Within HSE06 hybrid DFT, a near-interface V_O–F defect in the m-HfO$_2$(001)/a-SiO$_2$ stack (0.2 Å into the monoclinic HfO2 from interface 1) (remark: one site in one model; the defect moves or rebonds away from this site; includes a wider rearrangement of the stack; its depth differs with its charge; this method missed its lab check) is found to have a transition level above valence band of monoclinic HfO2 (+1/-1) of 4.40 eV.